Calculated properties

Calculations on a random distribution of titanium vacancies in pentatitanium trisilicide (space group #193) (6.2 per 100 lattice sites, or 10% of the Ti sites, begun with parallel moments) with DFT-PBEsol (remark: relaxed without spin) yield a shortest Si–Si distance of 2.65 Å, a smallest separation between any silicon atom and its nearest titanium neighbour of 2.48 Å and a shortest Ti–Ti distance of 2.49 Å. With PBEsol on HSE06 geometries, we obtain for the O-vacancy pair (O_N–V_N) in zinc-blende boron nitride (charge +1, spin 1/2, about Cs symmetry, nucleus: B with 2 N at 1.56 Å and 1 B at 1.93 Å, with the most spin) (remark: this charge is never the stable one) a ¹¹B Fermi contact term A_iso of 30.0 MHz, an A_dip(¹¹B) (A∥ = A_iso + 2A_dip) of 27.4 MHz, a C_Q(¹¹B) of 1.47 MHz and an integrated spin magnetization in the atom's Voronoi volume of 0.330 electrons. With HSE06 ΔSCF on r2SCAN+rVV10 geometries, we obtain for an O atom (in CH4GaO; bonded to H and Ga, and to Zn of the surface) of the adsorbed product of the step O-GaMe2* + H2O → O-GaMe(OH)* + CH4 (earlier: GaMe3 binds at O-H and loses Me as CH4) on hydroxylated w-ZnO(0001) with a bridging OH coverage of 5.6 nm⁻² (coverage 0.92 per nm²) (remark: not checked against measurements; the slab has an unscreened polarization field; the product may have lower forms) an E_B(O 1s) − E_B(O 1s of O bonded to 2 H in gas-phase H₂O) of -4.89 eV. With RPBE//r2SCAN+rVV10, we obtain for the reaction SiHCl2* → SiHCl* + Cl* (decomposition of an adsorbed fragment; the group's Cl moves to a surface Si atom that is bonded to its site, and its Si atom bonds to a surface Si atom that is bonded to its site) at neighbouring atoms of two dimers in one row (Si-SiHCl2 and Si-H) on clean Si(001)-(2×1) apart from the reaction site (2.36 nm² cell) (remark: not checked against measurements; the reference surface isn't in its lowest form; the reference surface relaxed to a lower form) a net energy change on reaction, ΔE of 0.22 eV and a ΔE_rxn, product at the best site found of -0.78 eV. Calculations on Au on Si's site near the interface of SiO2 on Si(001) (3.6 Å into the Si from interface 1) with DFT-HSE06 (remark: one site in one model; one charge is only metastable) yield a (-1/-2) charge transition level above the Si VBM of 1.38 eV. With DFT-r2SCAN, we obtain for (V_O + F) near the interface of β-Ga₂O₃(-201) with overlying amorphous Al₂O₃ (3.3 Å into the β-Ga2O3 from interface 1) (remark: one site in one model; shallow levels aren't counted) a stable charge across the gap of β-Ga2O3 of 1 e. With detailed balance with unit sticking on rev-vdW-DF2, we obtain for Al(Me-amd)(C₂H₅)₂* on mixed Al/Ru-terminated RuAl(110) (Me-amd: N,N'-dimethylacetamidinate) (remark: this method missed its lab check on binding energies) a base-10 logarithm of the desorption rate constant in s⁻¹ at 200 °C of -3.0, a base-10 logarithm of the desorption rate constant in s⁻¹ at 300 °C of 1.4 and a base-10 logarithm of the desorption rate constant in s⁻¹ at 400 °C of 4.4. Calculations on an In atom (with a share of the trapped electrons; neighbours O at 2.10, 2.10 and 2.14 Å; nearest metal In at 2.84 Å; 1.42 Å from the defect) at an O vacancy (charge 0; the missing O was bonded to 4 In; nearest metals In at 1.4 Å, In at 2.0 Å, In at 2.4 Å, In at 2.8 Å and Zn at 3.7 Å) in amorphous In-Zn oxide (In:Zn = 2:1) with HSE06 on r2SCAN geometries (remark: such values missed their lab check, which had only other elements; a learned potential made the glass) yield a ¹¹⁵In quadrupolar coupling constant C_Q of 217 MHz and a η_Q of 0.38. Calculations on a Co atom (bonded to 10 C) of intact adsorbed CoCp2 on bare Ru(0001) (coverage 0.99 per nm²) with RPBE ΔSCF on r2SCAN+rVV10 geometries (remark: its lab check passed, but had no case like this; may be in another magnetic state; its calibration, in a metal, may not carry over; less sure for a transition metal in a compound) yield a Co 2p3/2 binding energy (referenced to the Fermi level, calibrated to one measured line) of 778.26 eV. With LAK on r2SCAN geometries, we obtain for an O atom (bonded to 2 In and 2 Zn; 3.29 Å from the defect) at an O vacancy holding one H (charge +1; as H on metal; the missing O was bonded to 2 In and 2 Zn; nearest metals Zn at 1.8 Å, In at 2.0 Å, In at 2.5 Å, Zn at 2.7 Å and In at 3.5 Å) in a-InGaZnO (In:Ga:Zn = 2:1:3) (remark: such values missed their lab check; a learned potential made the glass; the sign means little, as η is near 1) a ¹⁷O quadrupolar coupling constant C_Q of -1.63 MHz. Calculations on a Ga atom (bonded to 4 O; 3.50 Å from the defect) at an O vacancy with one H 3.9 Å away (charge -1; as H on metal; the missing O was bonded to 2 In and 1 Ga; the metals nearest to the vacant site are In at 1.6 Å, In at 2.0 Å, In at 2.9 Å, In at 3.5 Å and Ga at 3.5 Å) in InGaZnO₄ (amorphous, low density, 5.24 g/cm³) with DFT-r2SCAN (remark: such values missed their lab check; a learned potential made the glass; metals trap two of the electrons, and in HSE06 such forms are almost never as stable as charge +1) yield a ⁷¹Ga C_Q of -16.3 MHz and a η_Q of 0.28. With DFT-r2SCAN, we obtain for an O atom (bonded to 4 Zn; 2.82 Å from the defect) at an O vacancy holding one H (charge -1; as H on metal; the missing O was bonded to 4 Zn; nearest metals Zn at 1.6 Å, Zn at 1.8 Å, Zn at 1.8 Å, Zn at 2.5 Å and Zn at 3.4 Å) in amorphous ternary oxide containing gallium and zinc in a mole ratio of 1 to 5 (remark: such values missed their lab check; a learned potential made the glass; metals trap two of the electrons, and in HSE06 such forms are almost never as stable as charge +1) a ¹⁷O quadrupolar coupling constant C_Q of -3.04 MHz and a η_Q of 0.64. With HSE06-D3(BJ)//r2SCAN+rVV10, we obtain for the etch step (*N)3Si(NH2) + HF(g) → (*N)2SiF(NH2) + *NH (HF breaking the Si-N back bond) on amorphous Si₃N₄ with NH₂ and NH surface densities of 4.3 and 4.3 nm⁻² (at the Si that starts bonded to N at 1.73, N at 1.73, N at 1.79 and N at 1.79 Å, whose 1.79 Å bond breaks, 1.16 nm² cell) (remark: not checked against measurements; one patch of a glass that a learned potential made; one site of one small amorphous model; the surface is metastable, as it has a lower form) a ΔE_ads prior to reaction (< 0 when bound) of -0.94 eV. With r2SCAN+rVV10, we obtain for a 2-atom Ag cluster on monolayer MoSe2 (lowest form found, unreacted with the surface) (remark: this method missed its lab check) an E_b/n relative to isolated adatoms (positive = attractive) of 0.53 eV, an energy to remove one atom from the cluster as an isolated adatom of 1.05 eV, an excess energy per atom relative to the bulk metal of 1.80 eV and a cluster binding energy per atom with respect to atoms in vacuum (> 0 if bound) of 1.37 eV. With r2SCAN+rVV10, we obtain for the reaction La* + 3 Cl* + 2 Hdmae(g) → La vacancy + LaCl(dmae)2(g) + 2 HCl(g) (dmae = 2-dimethylaminoethoxide) at a top La atom (originally bonded to 8 Cl) on LaCl₃(10-10) (1.96 nm² cell) (remark: this method missed its lab check on which materials etch) an overall reaction energy per removed atom of 4.81 eV. Calculations on dissolved Fe in Ti2N (space group P42/mnm) (rich limits set by the pure elements or spontaneous vacancies, ignoring other compounds) with RPBE on r2SCAN geometries (remark: the same calculation in r2SCAN missed its lab check) yield an activation energy for Ti-vacancy-mediated diffusion at equilibrium under Ti-rich conditions, referenced to the most stable site of 5.37 eV and an equilibrium E_a for Ti-vacancy-assisted diffusion from the ground-state site, N-rich of 3.49 eV. Calculations on the Al-Al pair (Al_Si–Al_Si) in beta-silicon carbide (in its lowest form at each charge) with DFT-HSE06 (remark: not checked against measurements) yield a lowest eigenvalue of the elastic dipole tensor in charge state 0 (positive for lattice expansion) of 0.9 eV, an intermediate eigenvalue of the elastic dipole tensor in charge state 0 (positive for lattice expansion) of 14.3 eV and a largest principal value of the elastic dipole tensor in charge state 0 (positive for lattice expansion) of 16.5 eV. With DFT-HSE06, we obtain for a vacant arsenic site near the boundary between the Al₂O₃ overlayer and gallium-terminated GaAs(001) (1.7 Å into the GaAs from interface 1, the upper cation-terminated (001) face of GaAs against Al2O3, at a site bonded to 4 Ga) (remark: one site in one model; the defect moves or rebonds away from this site) a net spin moment, q = -3 of 0.00 μ_B and a shortest Ga-Ga distance across the vacancy in charge state -3 of 2.44 Å. With HSE06 (relaxed in HSE06), we obtain for interstitial H in amorphous In-Ga-Sn-Zn oxide (In:Ga:Sn:Zn = 2:1:1:2) (145-atom sample no. 2) (remark: a learned potential made the glass; not checked against measurements; the RPA puts such levels lower in energy) a conduction band minimum minus the (+1/-1) transition level from the lowest formation energy over sites in each charge state (only the hydride included for -1) of -1.20 eV and an E_c − E(+1/-1), lowest-energy site for each charge state of -0.71 eV. Calculations on a Hf atom (bonded to 5 O at 1.99 to 2.16 Å; 2.4 Å from the defect's centre; 0.4 Å into the amorphous HfO2 from the interface) at an O vacancy (charge +2; 0.6 Å into the amorphous InGaZn4O7 from the interface) in a stack of bilayer of a-HfO₂ on top of a-InGaZn₄O₇ with HSE06 ΔSCF (remark: atoms' shifts narrowly missed their lab check; one small model of the interface; includes a wider rearrangement of the stack; the frozen core made Hf's shifts 21% too large in test molecules) yield a Hf 4f binding energy shift relative to the average inside the defect-free amorphous HfO₂ of 0.50 eV. With G0W0@ωB97X-D3(BJ)//ωB97X-D3(BJ), we obtain for gaseous TeBr(NH2) (name: amidobromotellurium) an electron binding energy of occupied level 1, numbered downward from the highest with degenerate levels taken together of 8.3 eV. Calculations on gaseous Sc(SiH3)Cl2 (name: dichloro(silyl)scandium) with binary-encounter-Bethe (BEB) theory on G0W0 levels//ωB97X-D3(BJ) (remark: not checked against measurements) yield a total ionisation cross section σ_ion for 70 eV electrons of 15.4 Å², a total ionisation cross section σ_ion for 100 eV electrons of 14.5 Å², a total ionisation cross section σ_ion for 200 eV electrons of 11.0 Å², a total ionisation cross section σ_ion for 500 eV electrons of 6.23 Å² and a total ionisation cross section σ_ion for 1000 eV electrons of 3.72 Å². With rev-vdW-DF2, we obtain for SiH(CH₃)₃* → Si(CH₃)₃* + H* on Mo(110) precovered with 5.3 Br/nm² (1.12 nm² cell) (remark: this method missed its lab check on clean surfaces' barriers; the layer rearranges into a higher form than its reference, and a lower one may exist; any barrier to entering the layer is left out) a transition-state energy relative to the gas-phase reactant of -0.29 eV. With DFT-HSE06, we obtain for the Zn-Zn pair (Zn_Al–Zn_Al) in alpha-aluminum oxide (charge 0, spin 1, about Ci symmetry, nucleus: O with 2 Al at 1.85 to 1.94 Å and 2 Zn at 1.98 to 2.16 Å, with the most spin, mean of 2 alike) (remark: HSE06, which gave the structure, may spread the hole too far) an integrated p spin density inside the atomic PAW sphere of 0.509 electrons. Calculations on the aqueous cleavage of the Si-O bond of SiH2(GeH3)-OH (a cluster model of SiGe) by water (3 further explicit waters, in pure water, associative path) with LC-ωPBE-D3(BJ)/SMD//B3LYP-D4 (remark: this method missed its lab check; the change with temperature is unreliable) yield a log10 of the Eyring rate constant per bond (s⁻¹) in pure water at 80 °C of -3.4 and a log10 of the Eyring rate constant per bond (s⁻¹) in pure water at 160 °C of -1.9. With r2SCAN on r2SCAN+rVV10 geometries, we obtain for a Cl atom (bonded to Ti; one of 2 alike) of intact adsorbed TiCl4 on pristine monoclinic HfO₂(001) (coverage 0.95 per nm²) (remark: the surface is metastable, as it has a lower form; at best metastable, as a reacted form is lower) a Bader charge on Cl in the ground state of -0.53 e, a Q_Bader of Cl (final state, incl. core-hole charge) of 0.11 e, an adsorbate Bader electron gain in the core-hole state (overstates charge transfer) of 0.24 and a highest minus lowest initial-state Cl 2p3/2 core-level shift (CLS) among like atoms of 0.27 eV. Calculations on [WOCl(OH)₄]2− in water (octahedral, doublet) with B3LYP-D4/C-PCM with 12 explicit outer waters yield a d_avg(W–Cl) of 2.620 Å, a W–oxo bond length (avg.) of 1.758 Å, a mean tungsten–oxygen distance for coordinated OH⁻ of 2.032 Å, a total number of HBs donated to the outer solvating waters of 3 and a number of H-bonds accepted from outer-shell waters of 9. With rev-vdW-DF2//r2SCAN+rVV10, we obtain for the etch step CCl4(g) → CCl3 (on 1 Ru) + Cl (on 1 Ru), where the CCl3 is held only through its Cl, with no bond from its C to the surface (CCl4 breaking its C-Cl bond) on pristine RuO₂(110) surface (1.18 nm² cell) (remark: not checked against measurements; its electronic state is in doubt; r2SCAN+rVV10's magnetism here may be an artefact) a ΔE_ads before reaction (negative if bound) of -1.10 eV. With harmonic transition-state theory on RPBE//rev-vdW-DF2, we obtain for the N(CH₃)₂ dissociation step Al(N(CH₃)₂)3* → Al(N(CH₃)₂)2* + N(CH₃)₂* on Al/Sc-terminated Al₃Sc(111), I precoverage 5.4 nm⁻² (2.03 nm² cell) (remark: the surface itself rearranges; may be too fast, as any rise to the separated fragments isn't counted; the reactant is unbound in this method, so this means little) a log₁₀ of the forward rate constant k_f (s⁻¹) at 200 °C of 12.3, a log₁₀ of the forward rate constant k_f (s⁻¹) at 300 °C of 12.8 and a log₁₀ of the forward rate constant k_f (s⁻¹) at 400 °C of 13.1. Calculations on In on Ga's site next to interstitial Be in wurtzite GaN (space group P63mc) (charge +2, Cs symmetry, local vibrational mode: the highest of 5, mainly a stretch of N-Be) with HSE06 at r2SCAN's lattice yield an ω_harm of 911 1/cm. With DFT-r2SCAN, we obtain for Ir on Pb's site in Pb2ZrTiO6 (space group R3m) (on the 3a site with 9 O neighbours at a mean 2.77 Å) a Bader charge on Ir for defect charge state q = +4 of 2.16 e, a Bader charge on Ir for defect charge state q = +2 of 1.57 e, a Bader charge on Ir for defect charge state q = +1 of 1.23 e, a Bader charge on Ir for defect charge state q = 0 of 0.87 e and a Bader charge on Ir for defect charge state q = -1 of 0.51 e. With rev-vdW-DF2//r2SCAN+rVV10, we obtain for the reaction Co* + 2 F* + 2 Hacac(g) → Co vacancy + Co(acac)2(g) + 2 HF(g) at a top Co atom (originally bonded to 5 F) on CoF₂(110) (1.25 nm² cell) (remark: r2SCAN+rVV10 missed its lab check on which materials etch; another spin state is close in energy; its electronic state is in doubt) an overall reaction energy per removed atom of 1.94 eV.